First-principles data

r2SCAN on HSE06 geometries gives the carbon–carbon complex (C(O)–C(O)) in α-alumina (space group R3̄c) (charge -1, spin 1/2, about C1 symmetry, nucleus: Al with 5 O at 1.81 to 2.12 Å and 1 C at 1.99 Å, 1.99 Å from the atom with the most spin) an e²qQ/h of ²⁷Al of -12.1 MHz and a net spin within the atom's Voronoi cell of 0.012 electrons.

r2SCAN on HSE06 geometries predicts that the gallium–lithium complex (Ga(Al)–Li(Al)) in wurtzite aluminum nitride (space group P6₃mc) (charge 0, spin 1, about Cs symmetry, nucleus: Al with 4 N at 1.87 to 1.92 Å, 1.92 Å from the atom with the most spin) has an e²qQ/h of ²⁷Al of 5.67 MHz and a net spin within the atom's Voronoi cell of -0.002 electrons.

DD-PBE0 on HSE06 geometries predicts that the aluminum–oxygen complex (Al(B)–O(N)) in hexagonal boron nitride (at the measured lattice, charge 0, spin 1/2, about Cs symmetry, nucleus: Al with 3 N at 1.78 to 2.26 Å and 1 O at 1.88 Å, part of the defect, 2.34 Å from the atom with the most spin) has an e²qQ/h of ²⁷Al of 18.4 MHz and a net spin within the atom's Voronoi cell of 0.265 electrons.